We ran dielectric-dependent r²SCAN hybrid on r²SCAN geometries on Ge on In's site at the P core of the Lomer edge dislocation in InP (F-43m) (Burgers vector 1/2⟨110⟩, line along ⟨110⟩, glide plane (001), core structure: 5/7 ring, one defect per 16.7 Å of line) (remark: the same calculation in r2SCAN missed its lab check in Si; includes the potential of a charged line, which depends on the cell; the crystal between the cell's cores is strongly sheared) and found that its Eb to the dislocation (q = +1, Eb > 0 attractive) is 0.61 eV.
When Cr_Si at the C core of the vacancy-type Frank partial in CSi (P63mc, No. 186) (4H polytype, Burgers vector 1/4[0001], line along ⟨11-20⟩, fault plane (0001), lowest core structure found, one defect per 12.3 Å of line) is calculated with r2SCAN meta-GGA (remark: this method missed its lab check in Si), the dislocation binding energy for a Fermi level 0.57 eV above the valence band maximum, positive if attractive is 1.55 eV and the dislocation binding energy for a Fermi level 1.74 eV above the valence band maximum, positive if attractive is 1.73 eV.
When interstitial Zn at the Al core of the 30° Shockley partial in AlAs (F-43m) (Burgers vector 1/6⟨112⟩, line along ⟨110⟩, glide plane (111), core structure: glide set, with its core atoms paired along the line, one defect per 16.1 Å of line) is calculated with r2SCAN meta-GGA (remark: this method missed its lab check in Si), the Eb to the dislocation (q = 0, Eb > 0 attractive) is 0.94 eV.
We ran r2SCAN meta-GGA on calcium interstitial at the Lomer edge dislocation in Si (Fd-3m, No. 227) (Burgers vector 1/2⟨110⟩, line along ⟨110⟩, glide plane (001), core structure: 5/7 ring, one defect per 15.4 Å of line) (remark: this method missed its lab check; the crystal between the cell's cores is strongly sheared) and found that its Eb to the dislocation (q = +2, Eb > 0 attractive) is 2.53 eV and its Eb to the dislocation (q = +1, Eb > 0 attractive) is 2.64 eV.
We ran dielectric-dependent r²SCAN hybrid on r²SCAN geometries on Cu on Ge's site at the 90° Shockley partial in Ge (Fd-3m) (Burgers vector 1/6⟨112⟩, line along ⟨110⟩, glide plane (111), core structure: glide set, with the single-period reconstruction, one defect per 16.1 Å of line) (remark: the same calculation in r2SCAN missed its lab check in Si; the clean core has a lower form, which was corrected for; an electronic state is unsure) and found that its binding energy to the dislocation (positive = attractive) for a mid-gap Fermi level, charge state -1 at the core and -2 in the bulk is 1.21 eV.
We ran HSE06 on r²SCAN geometries on Cu interstitial at a perfect basal screw dislocation in GaN (P63mc, No. 186) (Burgers vector 1/3⟨11-20⟩, line along ⟨11-20⟩, core structure: shuffle set, in the middle of a six-membered ring, one defect per 12.7 Å of line) (remark: the same calculation in r2SCAN missed its lab check in Si; the core shifts or is rebuilt, so it depends on the defects' spacing) and found that its Eb to the dislocation (q = +1, Eb > 0 attractive) is 1.84 eV.
We ran dielectric-dependent r²SCAN hybrid on r²SCAN geometries on F_i at the Ga core of the Lomer edge dislocation in AsGa (F-43m, No. 216) (Burgers vector 1/2⟨110⟩, line along ⟨110⟩, glide plane (001), core structure: 5/7 ring, one defect per 16.0 Å of line) (remark: the same calculation in r2SCAN missed its lab check in Si; includes the potential of a charged line, which depends on the cell; the crystal between the cell's cores is strongly sheared) and found that its defect–dislocation binding energy (>0 attractive), Fermi level 47% up the band gap, core charge +1, bulk charge -1 is 1.91 eV.
When Mg on Ta's site at the 1/2⟨111⟩ 71° mixed dislocation in Ta (Im-3m) (Burgers vector 1/2⟨111⟩, line along ⟨111⟩, glide plane (110), one defect per 8.5 Å of line) is calculated with RPBE on PBEsol geometries (remark: the same calculation in r2SCAN missed its lab check), the binding energy to the dislocation (positive = attractive) is 0.26 eV.